DFT results

monoclinic C₇H₄BrN (#14) / r²SCAN+rVV10 / nitrogen electric field gradient (V_zz) -8.06 ×10²¹ V/m² / asymmetry parameter of the electric field gradient at N 0.14 / absolute value of eQV_zz/h at the nitrogen nucleus 3.99 MHz / highest nuclear quadrupole resonance frequency of nitrogen 3.13 MHz / bromine electric field gradient (V_zz) 75.7 ×10²¹ V/m² / asymmetry parameter of the electric field gradient at Br 0.08
La3Mg9Ag2 (Immm) / r2SCAN / formation energy per atom -0.10 eV/atom
orthorhombic La₂Ni₈As (#38) / r2SCAN / absolute value of eQV_zz/h at the arsenic nucleus 30.9 MHz / highest nuclear quadrupole resonance frequency of arsenic 15.5 MHz
tetragonal NaSrRu₂O₈ (#82) / r2SCAN / μ_0M_s 0.21 T / P(E_F) 100 %